DFT results

PBE0@PBE gives MoSSe (space group P-3m1, no. 164) a calculated E_g (direct) of 2.778 eV.